Simulation summary

At the PBEsol level, the band of the rock of GeH3 bonded to Si (mixed with the motion of the slab's own bonds; 2 modes per cell) at the reacting site after the step Ge2H6(g) → GeH3* + GeH3* (at the two atoms of one dimer (bare Si and bare Sn)) on otherwise H-covered Si(001)-2×1 (2.4 nm² cell) (remark: the product may have lower forms) shows an intensity-weighted mean harmonic frequency of 450 cm^-1. According to PBEsol, antipolar orthorhombic Pbca Hf$_{0.5}$Zr$_{0.5}$O$_2$ with a lutetium cation fraction of 6.25% and a compensating oxygen-vacancy concentration of 1.56% of O sites (film constrained in plane to the (001) net of the polar phase, biaxially strained by -2%, own lowest-energy orientation, alloy modeled by one Hf$_{15}$Zr$_{15}$Lu$_2$O$_{63}$ SQS) (remark: not checked against measurements) has an energy difference from the polar Pca2_1 film, E − E$_{film}$(Pca2_1) of -40.6 meV per formula unit. At the DD-r²SCAN level, a C atom occupying a Si lattice site paired with a C atom occupying a Si lattice site in beta-silicon nitride (overall spin moment 0 μB when the defect charge is -2, 1 μB when it is -3, metastable arrangement when it is -2) (remark: it has rearranged away from the named sites; one charge is never the lowest (negative U); the carrier changes its orbital on the way; one vibration describes it poorly; from an extrapolated curve; such barriers missed their lab check, and real ones can be far lower) shows a height of the crossing point above the initial-state minimum in the configuration coordinate diagram, electron capture at q = -2 of 0.04 eV. According to PBE0-D3(BJ)//ωB97X-D3(BJ), the gas-phase dissociation FeCpEt(CO)2 → FeCp(CO)2 + C2H5 (remark: not checked against measurements) has a bond dissociation energy D_0 of 1.52 eV. According to HSE06, a La atom occupying an Al lattice site paired with interstitial O in sapphire (alumina) (charge -1, spin 1/2, about C1 symmetry, nucleus: O with 3 Al at 1.79 to 1.86 Å and 1 La at 2.55 Å, 2.13 Å from the atom with the most spin) (remark: this charge is never the stable one) has an integrated p spin density inside the atomic PAW sphere of 0.043 electrons. According to r²SCAN on HSE06 geometries, a Nb atom occupying a Hf lattice site paired with a Si atom occupying a Hf lattice site in m-hafnium oxide (charge -1, spin 1, about C1 symmetry, nucleus: Hf with 7 O at 2.04 to 2.26 Å, 3.57 Å from the atom with the most spin) (remark: hardly checked against measurements for such a metal; the isotropic part lacks core polarization) has a ¹⁷⁷Hf Fermi contact hyperfine interaction of 5.62 MHz and a dipolar ¹⁷⁷Hf hyperfine coupling constant T (A∥ = a$_{iso}$ + 2T) of -0.19 MHz. According to LAK on r²SCAN geometries, an O atom (bonded to 3 In and 1 Ga; 2.60 Å from the defect) at an O vacancy holding one H (charge -1; as H on metal; the missing O was bonded to 4 In; nearest metals In at 2.0 Å, In at 2.3 Å, In at 2.3 Å, In at 2.3 Å and In at 3.6 Å) in amorphous In-Ga oxide (In:Ga = 3:1) (remark: such values missed their lab check; a learned potential made the glass; it may ionize in a larger cell; metals trap two of the electrons, and in HSE06 such forms are almost never as stable as charge +1) has a ¹⁷O quadrupolar coupling constant C_Q of 1.93 MHz. According to DD-r²SCAN, a Si atom occupying a Ga lattice site paired with an In vacancy in monoclinic IGZO (#10) (ordered-cation cell, In site, coordination number 6 (O), d$_{avg}$ = 2.19 Å, M = 1 μB (q = -1), M = 0 μB (q = -2)) (remark: such values missed their lab check) has a Franck–Condon shift d$_{FC}$ in charge state -1, from the geometry of charge state -2 of 1.20 eV, a Huang–Rhys S of the final charge state -1 after a vertical transition at the geometry of charge state -2 of 38, an effective phonon energy at charge -1, -1/-2 configuration coordinate of 27 meV, a Franck–Condon shift d$_{FC}$ in charge state -2, from the geometry of charge state -1 of 1.32 eV, a Huang–Rhys S of the final charge state -2 after a vertical transition at the geometry of charge state -1 of 37 and an effective phonon energy at charge -2, -1/-2 configuration coordinate of 32 meV. At the HSE06 on r²SCAN geometries level, an O atom (neighbours Zn at 1.93 Å (which has 4 O), Ga at 1.96 Å (4 O), In at 2.14 Å (5 O), In at 2.58 Å (6 O); 2.04 Å from the defect) at an O vacancy with one H 3.9 Å away (charge -1; as H on metal; the missing O was bonded to 1 In, 2 Ga and 1 Zn; the metals nearest to the vacant site are Ga at 1.8 Å, In at 2.0 Å, In at 2.2 Å, Zn at 2.5 Å and In at 3.2 Å) in amorphous In-Ga-Zn-O (In:Ga:Zn = 1:2:1) (remark: such values missed their lab check; a learned potential made the glass; the structure isn't a minimum in HSE06; metals trap two of the electrons, and in HSE06 such forms are almost never as stable as charge +1) shows a ¹⁷O quadrupolar coupling constant C_Q of 3.74 MHz and an asymmetry η$_Q$ of the quadrupole coupling tensor of 0.60. At the HSE06 level, an Al atom occupying a Si lattice site paired with a Be atom occupying a Si lattice site in 4H-silicon carbide (ground-state configuration in each charge state) (remark: the spin is unsure; not checked against measurements) shows a change in defect formation energy at -1.5% volumetric strain under hydrostatic deformation, charge state 0 of 64 meV, a change in defect formation energy at +1.5% volumetric strain under hydrostatic deformation, charge state 0 of -72 meV, a formation enthalpy change of the defect in charge state 0 with -2% equibiaxial strain in the (001) plane of 4 meV, a formation enthalpy change of the defect in charge state 0 with +2% equibiaxial strain in the (001) plane of -223 meV, an E$_{form}$(ε = -1%) − E$_{form}$(ε = 0), uniaxial σ ∥ [100], q = 0, lowest-energy orientation of -17 meV and an E$_{form}$(ε = +1%) − E$_{form}$(ε = 0), uniaxial σ ∥ [100], q = 0, lowest-energy orientation of -63 meV. According to PBEsol, Mo diffusion along the [1-210] symmetric tilt boundary with a (10-12) boundary plane in hcp Ru (remark: the same calculation in r2SCAN missed its lab check) has a migration barrier of the Mo_Ru–V_Ru complex in the [1-210] direction of 2.37 eV and a migration barrier of the Mo_Ru–V_Ru complex in the [10-1-1] direction of 2.75 eV. According to DD-PBE0 on HSE06 geometries, a C atom occupying a N lattice site paired with a Ga atom occupying an Al lattice site in wurtzite aluminum nitride (#186) (charge +1, spin 1, about C1 symmetry, nucleus: Ga with 3 N at 1.90 to 1.94 Å and 1 C at 2.00 Å, part of the defect, 2.0 Å from the atom with the most spin) has a ⁶⁹Ga nuclear quadrupole coupling eQV_zz/h of -15.1 MHz and a N↑ − N↓ in the atom's Voronoi cell of 0.024 electrons. At the PBEsol on HSE06 geometries level, a La atom occupying a Zr lattice site paired with an O vacancy in ordered Hf$_{0.5}$Zr$_{0.5}$O$_2$ (#7) (polar orthorhombic phase, Hf and Zr in alternate (001) planes, charge 0, spin 1/2, on the O site with 1 Hf and 2 Zr at a mean 2.11 Å, about C1 symmetry, nucleus: O with 2 Zr at 2.11 to 2.34 Å and 2 Hf at 2.16 to 2.20 Å, 2.2 Å from the atom with the most spin) shows a ¹⁷O isotropic hyperfine coupling constant of -11.4 MHz, a ¹⁷O dipolar hyperfine coupling T (A∥ = a$_{iso}$ + 2T) of -4.88 MHz, a ¹⁷O quadrupolar coupling constant C$_Q$ of -0.83 MHz and a N↑ − N↓ in the atom's Voronoi cell of 0.077 electrons. According to r2SCAN, non-polar orthorhombic (Pbcn) HfO2 with Be on 3.12% of the cation sites and compensating vacancies on 1.56% of the O sites (clamped to the polar phase's (001) plane at -2% biaxial strain, in its own lowest orientation, one quasi-random Hf31BeO63 cell) (remark: not checked against measurements) has a calculated band gap (counting any defect levels) of 4.61 eV. According to r²SCAN+rVV10, the reaction C2H5* + H* → C2H6(g) (recombinative desorption) at two neighbouring top atoms (N-C2H5 and N-H) on H-terminated InN(000-1) apart from the reaction site (0.75 ML H coverage, 1.30 nm² surface cell) has a ZPE(separated products) − ZPE(initial state) of -0.13 eV. According to ωB97M-V/SMD//B3LYP-D4, the first transition state in the aqueous oxidation of the Si-H bond of SiH2(SiH3)-H (a cluster model of silicon) by H2O2 with HF (3 further explicit waters, etchant at 1 mol/L, its parts already together, multistep oxidation; at this point: Si-F forms and 2 H transfers) has a Si(central)–H(leaving) Wiberg index of 0.93, an intrinsic atomic orbital (IAO) charge on the Si center of 0.55 e, an IAO-derived partial atomic charge on the H being displaced of -0.16 e and a Wiberg index of the developing Si···F bond of 0.15. At the PBEsol on HSE06 geometries level, Ti in an interstitial position in germanium-I (charge +1, S = 3/2, approximate Td point symmetry, measured lattice parameters) shows a spin population summed over all Ge atoms of 1.52 electrons and a spin population summed over all Ti atoms of 1.48 electrons. According to ωB97X-D3(BJ), the transition state of the gas-phase protolysis B(CH3)3 + CH3C(O)OH → B(CH3)2(OC(CH3)(O)) + CH4 (on the S = 0 spin surface) has a breaking boron–carbon bond distance of 1.84 angstrom, a B-C Mayer bond order (breaking bond) of 0.71, a breaking hydrogen–oxygen bond distance of 1.28 angstrom, a H-O Mayer bond order (breaking bond) of 0.41, a forming B–O bond length of 1.56 angstrom and a B–O Mayer bond order (forming bond) of 0.84. At the r²SCAN+rVV10 level, a single Co adatom on the Cu(100) surface whose outermost layer is one-quarter Ge (remark: this method missed its lab check on metal adatoms; the added element's arrangement is assumed; one such structure, met by chance) shows an adsorption energy vs. the gas-phase atom in the incorporated or restructured geometry of -3.825 eV. According to rev-vdW-DF2, an ordered monolayer of the carboxylic acid C9H18O2 (R-COOH → RCOO* + ½ H2, R = octyl) on uncoated TiC(100) substrate (Γ = 5.36 molecules nm⁻², 1/cell) (remark: this kind of calculation missed its lab check) has a film thickness from the topmost atom of the uncoated substrate to the topmost atom of the monolayer, ignoring hydrogen of 12.0 angstrom. According to PBEsol on rescaled r²SCAN geometries, S trapped at a vacancy in Ta (Im-3m) (remark: not checked against measurements) has a log10 of the vacancy concentration per host atom required to trap 50% of the S at 100 °C of -40.7, a log10 of the vacancy concentration per host atom required to trap 50% of the S at 400 °C of -23.1 and a log10 of the vacancy concentration per host atom required to trap 50% of the S at 800 °C of -14.9. At the r2SCAN level, C on Si's site with added H near the interface of SiO2 on 4H-SiC(11-20) (0.9 Å into the 4H-SiC from interface 1) (remark: one site in one model; its depth differs with its charge; not checked against measurements) shows a hydrogen binding energy (positive when bound, relative to the free atom) for a charge-conserving reaction at q = 0 of 2.29 eV. At the HSE06 level, HfO$_2$:Y,P (3.12 and 3.12 cat%, respectively) in the monoclinic P21/c phase (fully relaxed, single Hf$_{30}$YPO$_{64}$ SQS) shows a mean static dielectric constant at fixed strain of 16.8, an ε$_{min}$^S (static, smallest principal value) of 14.6, an intermediate principal low-frequency dielectric constant at constant strain, ionic plus electronic of 17.1 and a largest principal static dielectric constant at fixed strain of 18.7. According to HSE06 on r²SCAN geometries, AlP (F-43m) with 6.25% of the P atoms replaced by S (1.5×10²¹ cm⁻³) (neutral dopants arranged periodically, fixed undoped r2SCAN cell, without spin-orbit interaction) (remark: not checked against measurements) has an electron Fermi energy (E$_F$ − E$_c$) from the unperturbed host band structure at the same carrier concentration of 0.534 eV and a rigid-band density of states at the Fermi level of the undoped host at the same electron concentration of 5.2e+21 per eV per cm³.